Sr2CoCuP2 (space group P-6m2), neutral P on the Cu site, vs. pure elements, 24 atoms/cell by DFT (PBEsol) => formation energy E_f 0.36 eV
Ti4FeNi, (110) film, about 8 Å thick, with Co for the outermost Fe by DFT (PBEsol) => mean nearest-neighbour distance 2.433 Å, distance between the outermost atomic planes 6.211 Å, minimum distance d_min from a substitution site to any atom in the rest of the slab 2.399 Å
Y4SiPTe2 (space group P2/m) by PET-OMat-S (machine-learned potential) => ΘD (elastic) 309.2 K
B-ditantalum pentoxide, Ge substituting for Ta, 1-in-8 replacement by DFT (r2SCAN) => substitutional energy 7.31 eV
Rb2Cd2OSe2 (space group C2/m) by DD-RSH-CAM => computed maximum gap around the Fermi energy 3.186 eV, computed energy of the lowest unoccupied state relative to the highest occupied state 3.186 eV
BaSr3Pd2Au (space group R3m) by PET-OMAD-S (machine-learned potential) => atomic volume 29.8 Å³/atom
(100) LaSeCl surface (space group Pnma), d_slab = 18.8 Å by DFT (PBEsol) => electron affinity 4.60 eV
CoNiCu3Al5 (space group P4mm) by hybrid DFT (HSE06) => computed band gap Eg 0.00 eV